{"compound": "(0001)-oriented β-Si₃N₄ with 6.0 NH₂ and 6.0 NH surface species per nm²", "system": "band of the symmetric N-H stretch of hydrogen-bonded NH2 bonded to Si (the higher in wavenumber of 2 such; 2 modes per cell) at the reacting site after the step N-MoF5* + N2H4 → N-MoF4(NHNH2)* + HF (earlier: MoF6 binds at N-H and loses F as HF; one surface proton had also moved), computational cell 1.5 nm² in area", "method": "r2SCAN+rVV10", "remark": "the product may have lower forms", "H···F/N hydrogen-bond distance [Å]": 2.24}